DFT-LDA predicts that Al4P2AsSb (Cm) (+3% uniaxial strain along [010]) has a theoretical smallest direct gap of 0.845 eV. PBE+D3(BJ) predicts that trigonal ordered GaSe₀.₂₅S₀.₇₅ (P3̄m1, #164) (P3̄m1 chemical order, 17% hetero-pairs) has a mean electron mass of 0.19 electron masses. PET-OMat-S (machine-learned potential) gives monoclinic ordered In₀.₇₅Ga₀.₂₅As (Cm, #8) a volume of 28.1 Å³ per atom. TPSS gives SnSi7 (P-43m) a theoretical band gap of 0.23 eV. DFT (PBEsol) gives monoclinic ordered Ge₀.₇₅Si₀.₂₅O₂ (C2/m, #12) (remark: without LO-TO splitting) a top optical phonon of 844 cm⁻¹. PET-MAD-S 1.6 (machine-learned potential) gives rhombohedral silver sodium fluoride AgNaF₂ (R3̄m, #166) (remark: without LO-TO splitting) a top optical phonon of 327 cm⁻¹. DFT (PBE) gives an atomically thin sheet of hafnium vanadium selenide HfVSe₄ (uniaxial strain εxx = -1%, x ∥ shortest lattice vector) a net moment of 0.20 μB per atom. DFT (r2SCAN) predicts that rhombohedral Fe₆TeSe₅ (R32, #155) has a largest spin moment on one atom of 3.150 μB. hybrid DFT (HSE06) gives orthorhombic ordered HfSn₀.₅Si₀.₅O₄ (Cmm2, #35) a theoretical band gap of 4.43 eV. optB88-vdW predicts that tetragonal lithium copper indium telluride LiCuIn₂Te₄ (I4̄, #82) (biaxially strained by +3% in the (001) plane, cell otherwise fixed) has a mean electron mass of 0.08 electron masses. DFT (PBE) predicts that Al2SnWO8 (Cm) (+1.12% shear strain between [100] and [010]) has a mean distance to the nearest neighbour of 1.853 Å, a shortest distance from O to its first shell of neighbours of 1.720 Å and a longest distance from O to its first shell of neighbours of 2.149 Å. DFT (r2SCAN) predicts that rhombohedral ordered ZnIn₀.₅Al₁.₅O₄ (R3̄m, #166) (at 12 GPa) has a volume of 9.7 Å³ per atom. DFT (PBEsol) predicts that trigonal Al₃NPAs (P3m1, #156) (biaxially strained by +1% in the (0001) plane) (remark: without LO-TO splitting) has a top optical phonon of 664 cm⁻¹. revPBE gives CaSi2 (Fm-3m) a density of states within about 0.2 eV of the Fermi level of 0.471 states/eV per atom and an energy relative to the R-3m structure of 887.5 meV/atom. DFT (PBE) gives tetragonal hafnium thallium aluminum arsenide HfTlAlAs₂ (P4̄m2, #115) an energy of formation of -0.19 eV per atom. DFT-LDA gives orthorhombic cesium zinc sulfide Cs₂ZnS₂ (Ibam, #72) (biaxially strained by +4.5% in the (001) plane) a longest distance from Cs to its first shell of neighbours of 3.993 Å and a strain normal to the (001) plane of -1.702 %.